Task: estimate the r2SCAN result for a Ga atom (bonded to 4 O; 2.54 Å from the defect) at interstitial H (charge +1; as a hydroxyl; nearest metals Ga at 2.5 Å, Ga at 2.5 Å, In at 2.6 Å, Ga at 2.7 Å and In at 3.1 Å) in amorphous 2:2:1 indium-gallium-zinc oxide (remark: not checked against measurements; a learned potential made the glass; without the cell's charged background, about 0.2 eV higher per unit of positive charge; with the core hole its sign may differ).
Answer: Ga 1s XPS binding energy shift (initial-state approximation) referenced to the mean of all Ga sites in the defect-free film -0.13 eV and change in the atom's initial-state Ga 1s binding energy on introducing the defect 0.05 eV

Q: What does r2SCAN give for a Ga atom (bonded to 5 O; 3.75 Å from the defect) at an O vacancy holding one H (charge +1; as H on metal; the missing O was bonded to 3 Ga; nearest metals Ga at 1.8 Å, Ga at 2.0 Å, Ga at 2.3 Å, Ga at 3.1 Å and Ga at 3.2 Å) in amorphous Ga₂O₃ (remark: not checked against measurements; a learned potential made the glass; without the cell's charged background, about 0.2 eV higher per unit of positive charge; with the core hole its sign may differ)?
A: The Ga 1s XPS binding energy shift (initial-state approximation) referenced to the mean of all Ga sites in the defect-free film is -0.35 eV and the change in the atom's initial-state Ga 1s binding energy on introducing the defect is -0.21 eV.

Q: What does r2SCAN give for a Ga atom (bonded to 5 O; 2.76 Å from the defect) at interstitial H (charge +1; as a hydroxyl; nearest metals Zn at 2.4 Å, Zn at 2.5 Å, Ga at 2.6 Å, Zn at 2.7 Å and In at 2.7 Å) in amorphous In-Ga-Zn oxide (In:Ga:Zn = 1:3:2) (remark: not checked against measurements; a learned potential made the glass; without the cell's charged background, about 0.2 eV higher per unit of positive charge; with the core hole its sign may differ)?
A: The Ga 1s XPS binding energy shift (initial-state approximation) referenced to the mean of all Ga sites in the defect-free film is 0.45 eV and the change in the atom's initial-state Ga 1s binding energy on introducing the defect is 0.11 eV.

Task: estimate the r2SCAN result for a Ga atom (bonded to 4 O; 2.68 Å from the defect) at interstitial H (charge +1; as a hydroxyl; nearest metals Ga at 2.5 Å, Ga at 2.7 Å, In at 2.8 Å, Ga at 3.3 Å and Ga at 3.9 Å) in low-density amorphous InGaZnO₄ (4.75 g/cm³) (remark: not checked against measurements; a learned potential made the glass; includes a lasting rearrangement of the glass; without the cell's charged background, about 0.2 eV higher per unit of positive charge; with the core hole its sign may differ).
Answer: Ga 1s XPS binding energy shift (initial-state approximation) referenced to the mean of all Ga sites in the defect-free film 0.54 eV and change in the atom's initial-state Ga 1s binding energy on introducing the defect -0.07 eV

Task: estimate the r2SCAN result for a Ga atom (bonded to 4 O; 3.97 Å from the defect) at an O vacancy holding two H (charge +2; as one H on metal and a hydroxyl; the missing O was bonded to 3 Ga; nearest metals Ga at 1.8 Å, Ga at 1.9 Å, Ga at 2.2 Å, Ga at 3.4 Å and Ga at 3.7 Å) in a-GaZnO (Ga:Zn = 5:1) (remark: not checked against measurements; a learned potential made the glass; without the cell's charged background, about 0.2 eV higher per unit of positive charge; with the core hole its sign may differ).
Answer: Ga 1s XPS binding energy shift (initial-state approximation) referenced to the mean of all Ga sites in the defect-free film -0.37 eV and change in the atom's initial-state Ga 1s binding energy on introducing the defect 0.24 eV

Q: What does r2SCAN give for a Ga atom (bonded to 4 O; to 5 O without the defect; 1.90 Å from the defect) at an O vacancy (charge +2; the missing O was bonded to 1 In, 2 Ga and 1 Zn; nearest metals Ga at 1.9 Å, Ga at 2.2 Å, Zn at 2.3 Å, In at 2.7 Å and Ga at 3.0 Å) in amorphous 2:3:1 indium-gallium-zinc oxide (remark: not checked against measurements; a learned potential made the glass; without the cell's charged background, about 0.2 eV higher per unit of positive charge; with the core hole its sign may differ)?
A: The Ga 1s XPS binding energy shift (initial-state approximation) referenced to the mean of all Ga sites in the defect-free film is 0.24 eV and the change in the atom's initial-state Ga 1s binding energy on introducing the defect is 0.43 eV.

Task: estimate the r2SCAN result for a Ga atom (bonded to 4 O; 3.66 Å from the defect) at interstitial H (charge -1; as a hydroxyl; nearest metals In at 2.6 Å, In at 2.6 Å, In at 3.2 Å, Ga at 3.2 Å and In at 3.3 Å) in a-InGaO (In:Ga = 3:1) (remark: not checked against measurements; a learned potential made the glass; it may ionize in a larger cell; metals trap two of the electrons, and in HSE06 such forms are almost never as stable as charge +1; without the cell's charged background, about 0.2 eV higher per unit of positive charge; with the core hole its sign may differ).
Answer: Ga 1s XPS binding energy shift (initial-state approximation) referenced to the mean of all Ga sites in the defect-free film -0.10 eV and change in the atom's initial-state Ga 1s binding energy on introducing the defect 0.01 eV

Task: estimate the r2SCAN result for a Ga atom (bonded to 4 O; 2.73 Å from the defect) at interstitial H (charge +1; as a hydroxyl; nearest metals Ga at 2.3 Å, Zn at 2.6 Å, Ga at 2.7 Å, Zn at 2.9 Å and Zn at 3.1 Å) in amorphous Ga-Zn oxide (Ga:Zn = 1:5) (remark: not checked against measurements; a learned potential made the glass; without the cell's charged background, about 0.2 eV higher per unit of positive charge; with the core hole its sign may differ).
Answer: Ga 1s XPS binding energy shift (initial-state approximation) referenced to the mean of all Ga sites in the defect-free film -0.14 eV and change in the atom's initial-state Ga 1s binding energy on introducing the defect 0.07 eV

Q: What does r2SCAN give for a Ga atom (bonded to 4 O; 2.47 Å from the defect) at an O vacancy holding two H (charge 0; as two H on metals; the missing O was bonded to 1 In, 1 Ga and 2 Zn; nearest metals In at 1.9 Å, Ga at 2.0 Å, Zn at 2.1 Å, Zn at 2.2 Å and Zn at 3.6 Å) in amorphous 2:1:1 indium-gallium-zinc oxide (remark: not checked against measurements; a learned potential made the glass; with the core hole its sign may differ)?
A: The Ga 1s XPS binding energy shift (initial-state approximation) referenced to the mean of all Ga sites in the defect-free film is 0.20 eV and the change in the atom's initial-state Ga 1s binding energy on introducing the defect is 0.30 eV.

Q: What does r2SCAN give for a Ga atom (bonded to 4 O; 3.19 Å from the defect) at an O vacancy holding one H (charge +1; as H on metal; the missing O was bonded to 2 Ga and 1 Zn; nearest metals Ga at 1.8 Å, Zn at 2.0 Å, Ga at 2.5 Å, Zn at 3.1 Å and Ga at 3.3 Å) in a-GaZnO (Ga:Zn = 2:1) (remark: not checked against measurements; a learned potential made the glass; without the cell's charged background, about 0.2 eV higher per unit of positive charge; with the core hole its sign may differ)?
A: The Ga 1s XPS binding energy shift (initial-state approximation) referenced to the mean of all Ga sites in the defect-free film is -0.24 eV and the change in the atom's initial-state Ga 1s binding energy on introducing the defect is -0.04 eV.

Task: estimate the r2SCAN result for a Ga atom (bonded to 4 O; 3.97 Å from the defect) at an O vacancy (charge 0; the missing O was bonded to 2 Ga and 1 Zn; nearest metals Ga at 1.5 Å, Ga at 1.8 Å, Ga at 3.2 Å, Zn at 3.3 Å and Zn at 3.4 Å) in amorphous 1:1:2 indium-gallium-zinc oxide (remark: not checked against measurements; a learned potential made the glass; includes a lasting rearrangement of the glass; with the core hole its sign may differ).
Answer: Ga 1s XPS binding energy shift (initial-state approximation) referenced to the mean of all Ga sites in the defect-free film -0.21 eV and change in the atom's initial-state Ga 1s binding energy on introducing the defect -0.03 eV

Q: What does r2SCAN give for a Ga atom (bonded to 5 O; 3.64 Å from the defect) at an O vacancy (charge 0; the missing O was bonded to 4 Ga; nearest metals Ga at 1.8 Å, Ga at 2.1 Å, Ga at 2.3 Å, Ga at 2.3 Å and Ga at 3.2 Å) in a-InGaO (In:Ga = 1:2) (remark: not checked against measurements; a learned potential made the glass; with the core hole its sign may differ)?
A: The Ga 1s XPS binding energy shift (initial-state approximation) referenced to the mean of all Ga sites in the defect-free film is 0.11 eV and the change in the atom's initial-state Ga 1s binding energy on introducing the defect is 0.12 eV.

Task: estimate the r2SCAN result for a Ga atom (bonded to 4 O; 3.65 Å from the defect) at an O vacancy holding two H (charge 0; as two H on metals; the missing O was bonded to 2 In and 1 Ga; nearest metals Ga at 1.9 Å, In at 2.1 Å, In at 2.2 Å, Ga at 3.6 Å and In at 3.7 Å) in a-InGaO (In:Ga = 1:1) (remark: not checked against measurements; a learned potential made the glass; with the core hole its sign may differ).
Answer: Ga 1s XPS binding energy shift (initial-state approximation) referenced to the mean of all Ga sites in the defect-free film 0.11 eV and change in the atom's initial-state Ga 1s binding energy on introducing the defect 0.04 eV

Task: estimate the r2SCAN result for a Ga atom (bonded to 4 O; to 5 O without the defect; 2.14 Å from the defect) at an O vacancy (charge +2; the missing O was bonded to 3 Ga; nearest metals Ga at 2.1 Å, Ga at 2.6 Å, Ga at 2.7 Å, Ga at 3.1 Å and Ga at 3.4 Å) in amorphous In-Ga oxide (In:Ga = 1:5) (remark: not checked against measurements; a learned potential made the glass; includes a lasting rearrangement of the glass; without the cell's charged background, about 0.2 eV higher per unit of positive charge; with the core hole its sign may differ).
Answer: Ga 1s XPS binding energy shift (initial-state approximation) referenced to the mean of all Ga sites in the defect-free film 0.04 eV and change in the atom's initial-state Ga 1s binding energy on introducing the defect 0.11 eV

Q: What does r2SCAN give for a Ga atom (bonded to 5 O; 3.15 Å from the defect) at interstitial H (charge -1; as a hydroxyl; nearest metals Ga at 2.3 Å, Zn at 2.5 Å, Zn at 2.5 Å, Zn at 2.5 Å and Ga at 2.6 Å) in amorphous In-Ga-Zn oxide (In:Ga:Zn = 4:2:3) (remark: not checked against measurements; a learned potential made the glass; it may ionize in a larger cell; metals trap two of the electrons, and in HSE06 such forms are almost never as stable as charge +1; without the cell's charged background, about 0.2 eV higher per unit of positive charge; with the core hole its sign may differ)?
A: The Ga 1s XPS binding energy shift (initial-state approximation) referenced to the mean of all Ga sites in the defect-free film is 0.23 eV and the change in the atom's initial-state Ga 1s binding energy on introducing the defect is 0.04 eV.

Task: estimate the r2SCAN result for a Ga atom (bonded to 5 O; 2.72 Å from the defect) at an O vacancy holding two H (charge +2; as one H on metal and a hydroxyl; the missing O was bonded to 1 In, 2 Ga and 1 Zn; nearest metals Zn at 1.8 Å, In at 2.0 Å, Ga at 2.4 Å, Ga at 2.8 Å and Ga at 3.2 Å) in amorphous 1:2:1 indium-gallium-zinc oxide (remark: not checked against measurements; a learned potential made the glass; includes a lasting rearrangement of the glass; without the cell's charged background, about 0.2 eV higher per unit of positive charge; with the core hole its sign may differ).
Answer: Ga 1s XPS binding energy shift (initial-state approximation) referenced to the mean of all Ga sites in the defect-free film 0.40 eV and change in the atom's initial-state Ga 1s binding energy on introducing the defect 0.09 eV

Q: What does r2SCAN give for a Ga atom (bonded to 4 O; 3.97 Å from the defect) at interstitial H (charge +1; as a hydroxyl; nearest metals Zn at 2.5 Å, Zn at 2.5 Å, Zn at 2.5 Å, In at 2.6 Å and Zn at 3.1 Å) in amorphous 1:3:6 indium-gallium-zinc oxide (remark: not checked against measurements; a learned potential made the glass; without the cell's charged background, about 0.2 eV higher per unit of positive charge; with the core hole its sign may differ)?
A: The Ga 1s XPS binding energy shift (initial-state approximation) referenced to the mean of all Ga sites in the defect-free film is 0.07 eV and the change in the atom's initial-state Ga 1s binding energy on introducing the defect is 0.08 eV.

Q: What does r2SCAN give for a Ga atom (bonded to 4 O; 3.77 Å from the defect) (the lower in shift of 2 such) at an O vacancy holding one H (charge -1; as H on metal; the missing O was bonded to 1 In and 2 Ga; nearest metals Ga at 1.4 Å, In at 1.9 Å, Ga at 2.1 Å, In at 3.4 Å and Ga at 3.5 Å) in amorphous 1:4:1 indium-gallium-zinc oxide (remark: not checked against measurements; a learned potential made the glass; metals trap two of the electrons, and in HSE06 such forms are almost never as stable as charge +1; without the cell's charged background, about 0.2 eV higher per unit of positive charge; with the core hole its sign may differ)?
A: The Ga 1s XPS binding energy shift (initial-state approximation) referenced to the mean of all Ga sites in the defect-free film is 0.22 eV and the change in the atom's initial-state Ga 1s binding energy on introducing the defect is -0.02 eV.

Q: What does r2SCAN give for a Ga atom (bonded to 4 O; 3.78 Å from the defect) at interstitial H (charge +1; as a hydroxyl; nearest metals In at 2.6 Å, In at 2.7 Å, In at 2.7 Å, Zn at 2.9 Å and Ga at 3.0 Å) in amorphous 3:1:2 indium-gallium-zinc oxide (remark: not checked against measurements; a learned potential made the glass; the structure isn't a minimum in HSE06; without the cell's charged background, about 0.2 eV higher per unit of positive charge; with the core hole its sign may differ)?
A: The Ga 1s XPS binding energy shift (initial-state approximation) referenced to the mean of all Ga sites in the defect-free film is 0.25 eV and the change in the atom's initial-state Ga 1s binding energy on introducing the defect is -0.03 eV.